surface dissociation of OH* to H* + O* on Rh(111) precovered by oxygen (7.9 atoms nm⁻²), surface cell area 1.01 nm²; harmonic transition-state theory on optB88-vdW//rev-vdW-DF2 (remark: the same calculation in rev-vdW-DF2 missed its lab check on clean surfaces' barriers; the layer rearranges into a higher form than its reference, and a lower one may exist; the search may have missed a lower arrangement of the layer); log10 of the forward rate constant in s⁻¹ (200 °C) -1.3; log10 of the forward rate constant in s⁻¹ (300 °C) 1.2; log10 of the forward rate constant in s⁻¹ (400 °C) 3.0; log10 of the backward rate constant in s⁻¹ (300 °C, per site at unit coverages) 4.5
the reaction CO* → C* + O* on Ru(0001); harmonic transition-state theory on rev-vdW-DF2 (remark: this method missed its lab check on barriers); log10 of the forward rate constant in s⁻¹ (200 °C) -8.7; log10 of the forward rate constant in s⁻¹ (300 °C) -5.1; log10 of the forward rate constant in s⁻¹ (400 °C) -2.5; log10 of the backward rate constant in s⁻¹ (300 °C, per site at unit coverages) -6.1; log10 of the reaction probability per collision from the gas (300 °C) -3.4
the reaction HCO* → CH* + O* on Mo(111); harmonic transition-state theory on r2SCAN+rVV10//rev-vdW-DF2 (remark: the same calculation in rev-vdW-DF2 missed its lab check on barriers); log10 of the forward rate constant in s⁻¹ (200 °C) 8.0; log10 of the forward rate constant in s⁻¹ (300 °C) 8.9; log10 of the forward rate constant in s⁻¹ (400 °C) 9.5; log10 of the backward rate constant in s⁻¹ (300 °C, per site at unit coverages) -4.9
the reaction CHCHCHC* → CCHCHC* + H* on Ir(211); harmonic transition-state theory on rev-vdW-DF2 (remark: this method missed its lab check on barriers; the barrier may be far too high, as the path may not begin at the reactant's lowest pose); log10 of the forward rate constant in s⁻¹ (200 °C) 8.1; log10 of the forward rate constant in s⁻¹ (300 °C) 9.0; log10 of the forward rate constant in s⁻¹ (400 °C) 9.7; log10 of the backward rate constant in s⁻¹ (300 °C, per site at unit coverages) 7.1